Calculated properties

compound	symmetry	system	functional	remark	ΔEf [eV]
Zn3Mg3S4Se2	Cm, no. 8	neutral vacancy on the S sublattice (site 2 of 4), 36-atom cell, from the pure elements	DFT (PBEsol)	-	3.94
GaYF6	Fm-3m, no. 225	neutral vacancy on the Ga sublattice, 32-atom cell, from the pure elements	DFT (r2SCAN)	-	16.58
BiAuPd14	P4/mmm, no. 123	neutral H interstitial defect, 32-atom cell, from the pure elements	DFT (r2SCAN)	-	-0.14
MgCoCuO4	Imma	neutral Co vacancy, 28-atom cell, from the pure elements	DFT (PBEsol)	doubtful	5.48
Pd4Ti3	R-3, no. 148	neutral vacancy on the Pd sublattice (8-fold site), 28-atom cell, Ti-rich	hybrid DFT (HSE06)	doubtful: it includes the strain energy of another functional's geometry	0.65
Sn2Mn2Ba	I4/mmm, no. 139	neutral He interstitial defect, 25-atom cell, from the pure elements	DFT-LDA	doubtful: it includes the strain energy of another functional's geometry	1.46
Sn3HfS5Se3	Pm, no. 6	neutral vacancy on the S sublattice (site 2 of 5), 36-atom cell, from the pure elements	SOGGA11	doubtful: it includes the strain energy of another functional's geometry	2.26
Al3Ga3PAs5	Pmm2, no. 25	neutral P-on-Al antisite (site 1 of 2), 24-atom cell, from the pure elements	DFT (r2SCAN)	-	3.17
Ni5AgTe8	I-4m2, no. 119	neutral vacancy on the Ni sublattice (6-fold site), 28-atom cell, from the pure elements	r2SCAN+rVV10	doubtful: it includes the strain energy of another functional's geometry	1.42
NiIr3	P4/mmm, no. 123	neutral vacancy on the Ni sublattice, 32-atom cell, Ir-rich	DFT (r2SCAN)	-	1.77
Cd2Ba2Sb3	C2/m, no. 12	neutral vacancy on the Ba sublattice (10-fold site), 28-atom cell, from the pure elements	rev-vdW-DF2	doubtful: it includes the strain energy of another functional's geometry	3.92
Al7As3Sb4	R3m, no. 160	neutral vacancy on the Sb sublattice (site 3 of 4), 42-atom cell, from the pure elements	r2SCAN+SOC	doubtful: it includes the strain energy of another functional's geometry	3.51